Computed values

Task: estimate the DFT (r2SCAN) result for the (110) surface of Ba4PtAg2 in C2/m (9.0 Å film).
Answer: workfunction 2.36 eV

Q: What does DFT (PBEsol) give for a (100) slab of intermetallic TiCo in Pnma (7.8 Å film)?
A: The workfunction is 3.42 eV.

Task: estimate the DFT (PBEsol) result for a slab model of the (100) surface of ytterbium copper antimonide YbCuSb2 (about 13 Å thick, with Y for the outermost Yb).
Answer: workfunction 4.08 eV

Task: estimate the r2SCAN+SOC result for a (11-20) slab of hexagonal Ta2N in P-31m (5.3 Å film).
Answer: workfunction 3.93 eV

Q: What does DFT (r2SCAN) give for a neutral missing Cd atom (V_Cd) in a sheet of CdAt2 (36-atom cell)?
A: The workfunction is 6.11 eV.

Q: What does DFT (r2SCAN) give for a (110) slab of ordered Zr0.5Ti0.5Pd in P4/mmm (10.8 Å film)?
A: The workfunction is 3.85 eV.

Task: estimate the DFT (PBEsol) result for a (110) slab of rock-salt CeN (5.3 Å film).
Answer: workfunction 2.25 eV

Task: estimate the optB88-vdW result for a (001) slab of palladium selenide Pd5Se2 in C2/c (10.9 Å film).
Answer: workfunction 5.08 eV

Q: What does HSEsol give for a (10-10) slab of tungsten titanium oxide WTi2O6 in P-31m (12.9 Å film) (remark: doubtful: this k-mesh is coarse for a metal)?
A: The workfunction is 3.19 eV.

Q: What does r2SCAN+D3(BJ) give for a (100) slab of hafnium titanium oxide HfTi2O in Cmmm (6.9 Å film)?
A: The workfunction is 4.04 eV.

Task: estimate the LDA+SOC result for a (100) slab of intermetallic Co3Pd in I4/mmm (3.6 Å film).
Answer: workfunction 5.09 eV

Q: What does DFT (PBEsol) give for a (101) slab of intermetallic CaIr2Zn4 in I4/mmm (12.3 Å film)?
A: The workfunction is 4.80 eV.

Q: What does DFT (r2SCAN) give for a slab model of the (100) surface of ordered W0.75Mo0.25C (about 7 Å thick ({11-20} on the underlying hexagonal axes), with Cr for the outermost Mo) (remark: doubtful)?
A: The workfunction is 4.71 eV.

Task: estimate the optB86b-vdW result for a (110) slab of Ge2SnTe4 in C2/m (15.5 Å film).
Answer: workfunction 4.95 eV

Task: estimate the DFT (PBEsol) result for the (001) surface of Sc2Pd3Au4 in C2/m (8.0 Å film).
Answer: workfunction 4.82 eV

Task: estimate the DFT (PBEsol) result for a slab model of the (101) surface of intermetallic Sc3PdGa2 (about 9 Å thick ({310} on the underlying cubic axes)).
Answer: workfunction 3.64 eV